Computed values

## C16H26Cu2N4O12(010) slab (space group P-1), H (out of H2O) termination above half a layer of H, C, HO (out of H2O) and H
r2SCAN+rVV10 results
Δz of surface H (positive away from the slab center): 0.12 Å

## Sr5YSe6 (space group C2/m), (010) surface, ending in 2 Sr over 2 Se
r2SCAN+rVV10 results
Δz of surface Sr (positive away from the slab center): -0.06 Å

## Ba2NiWO6(111) slab (space group Fm-3m), half a layer of Ni termination above BaO3
r2SCAN+U results
Δz of surface Ni (positive away from the slab center): -0.56 Å

## Zr6N (space group P-31m), (10-10) surface, ending in 2 Zr over Zr2N
r2SCAN results
Δz of surface Zr (positive away from the slab center): -0.12 Å